Compound & Space group & Case & Theory & Remark & Result \\
\hline
β-trisilicon tetranitride & - & C_{N} center (site 2 of 2), 1 in every 16 substituted & PBEsol & - & net spin moment of the cell 1 μB; largest spin moment on one atom 0.343 μB \\
orthorhombic ordered Zr0.5Ti0.5O2 & Pmn21 & (100)-oriented surface, 3.9-Å-thick slab & HSE03 & - & ionization energy 8.51 eV \\
monoclinic ZrGe2SiO8 & Pm & - & PBEsol & doubtful: the cell and its end members may not have kept one structure & energy of mixing from Ge3SiO8 and Zr3SiO8 in the P2/m structure 43.86 meV/atom \\
tetragonal ZnMnS2 & P4/mmm & (110)-oriented surface, 4.9-Å-thick slab & LDA & - & magnetic moment 1.13 μB per atom \\